First-principles data

reaction CH* → C* + H* on Al-terminated γ-TiAl(110) by harmonic transition-state theory on rev-vdW-DF2 (remark: this method missed its lab check on barriers) → log10 k$_{fwd}$ (s⁻¹) at 200 °C 1.8, log10 k$_{fwd}$ (s⁻¹) at 300 °C 3.8, log10 k$_{fwd}$ (s⁻¹) at 400 °C 5.2, log10 of the reverse rate coefficient in s⁻¹ per surface site at 300 °C, for unit coverages of the reacting species 3.4
elementary step CO* → C* + O* on CoSi(100) (Co/Si-terminated) by harmonic transition-state theory on rev-vdW-DF2 (remark: this method missed its lab check on barriers) → log10 k$_{fwd}$ (s⁻¹) at 200 °C -16.5, log10 k$_{fwd}$ (s⁻¹) at 300 °C -11.6, log10 k$_{fwd}$ (s⁻¹) at 400 °C -8.1, log10 of the reactive uptake coefficient per gas-surface collision at T = 300 °C -9.6
the reaction Al(N(CH3)2)(Cp)* → Al(N(CH3)2)* + (Cp)* on Al-terminated Al3Ti(110) by harmonic transition-state theory on optB88-vdW//rev-vdW-DF2 (remark: the same calculation in rev-vdW-DF2 missed its lab check on barriers; the saddle has no imaginary mode on a rigid slab) → log10 k$_{fwd}$ (s⁻¹) at 200 °C 3.6, log10 k$_{fwd}$ (s⁻¹) at 300 °C 5.3, log10 k$_{fwd}$ (s⁻¹) at 400 °C 6.5, log10 of the reverse rate coefficient in s⁻¹ per surface site at 300 °C, for unit coverages of the reacting species 11.7
SiI$_{3}$N(CH$_{3}$)$_{2}$* decomposition to SiI$_{2}$N(CH$_{3}$)$_{2}$* + I* on the Si termination of C49-TiSi$_{2}$(021) in the a < c < b cell setting by harmonic transition-state theory on optB88-vdW//rev-vdW-DF2 (remark: the same calculation in rev-vdW-DF2 missed its lab check on barriers) → log10 k$_{fwd}$ (s⁻¹) at 200 °C 10.6, log10 k$_{fwd}$ (s⁻¹) at 300 °C 11.1, log10 k$_{fwd}$ (s⁻¹) at 400 °C 11.5, log10 of the reverse rate coefficient in s⁻¹ per surface site at 300 °C, for unit coverages of the reacting species -1.0, log10 of the reactive uptake coefficient per gas-surface collision at T = 300 °C -0.1
surface reaction BHN(C(CH$_{3}$)(NCH$_{3}$))(CH$_{3}$)(ads) → BN(C(CH$_{3}$)(NCH$_{3}$))(CH$_{3}$)(ads) + H(ads) on Cu(111) by harmonic transition-state theory on rev-vdW-DF2 (remark: this method missed its lab check on barriers) → log10 k$_{fwd}$ (s⁻¹) at 200 °C 11.4, log10 k$_{fwd}$ (s⁻¹) at 300 °C 11.9, log10 k$_{fwd}$ (s⁻¹) at 400 °C 12.2, log10 of the reverse rate coefficient in s⁻¹ per surface site at 300 °C, for unit coverages of the reacting species 10.6
decomposition of adsorbed Mo(cyclo[CCHCHCHCHCH]) to an adsorbed molybdenum atom and adsorbed cyclo[CCHCHCHCHCH] on the silicon-terminated (110) surface of Mo$_{3}$Si by harmonic transition-state theory on rev-vdW-DF2 (remark: this method missed its lab check on barriers; no saddle was found on the path) → log10 k$_{fwd}$ (s⁻¹) at 200 °C -2.1, log10 k$_{fwd}$ (s⁻¹) at 300 °C 0.9, log10 k$_{fwd}$ (s⁻¹) at 400 °C 3.1, log10 of the reverse rate coefficient in s⁻¹ per surface site at 300 °C, for unit coverages of the reacting species 12.9
reaction Mo(OH)* + H* → Mo* + H2O* on Mo/Si-terminated tetragonal MoSi2(110) by harmonic transition-state theory on r2SCAN+rVV10//rev-vdW-DF2 (remark: the same calculation in rev-vdW-DF2 missed its lab check on barriers; the saddle is only one stage's, and another may be higher; DFT didn't follow the whole path) → log10 k$_{fwd}$ (s⁻¹ per site, unit coverages) at 200 °C -3.9, log10 k$_{fwd}$ (s⁻¹ per site, unit coverages) at 300 °C -1.1, log10 k$_{fwd}$ (s⁻¹ per site, unit coverages) at 400 °C 0.9, log10 of the reverse rate coefficient in s⁻¹ per surface site at 300 °C, for unit coverages of the reacting species 9.3
conversion of the ring species cyclo[CH$_{2}$CH$_{2}$CH$_{2}$CHCH]* to cyclo[CH$_{2}$CH$_{2}$CHCHCH]* with release of H* onto W(110) by harmonic transition-state theory on rev-vdW-DF2 (remark: this method missed its lab check on barriers) → log10 k$_{fwd}$ (s⁻¹) at 200 °C 10.4, log10 k$_{fwd}$ (s⁻¹) at 300 °C 10.9, log10 k$_{fwd}$ (s⁻¹) at 400 °C 11.2, log10 of the reverse rate coefficient in s⁻¹ per surface site at 300 °C, for unit coverages of the reacting species 7.1, log10 of the reactive uptake coefficient per gas-surface collision at T = 300 °C 0.0